PET-MAD-S 1.6 (machine-learned potential) run on KBrCl2 [R-3m], strained +3% in shear between [1-100] and [0001] finished: strain energy per atom = 0.128 meV/atom, shear stress σ_s = -0.001 GPa
LDA run on LaBiAl2O6 [R3], +3% biaxial strain in the (0001) plane, other dimensions held finished: strain energy per atom = 26.61 meV/atom, ⟨σ_∥⟩ (tension positive) = 12.54 GPa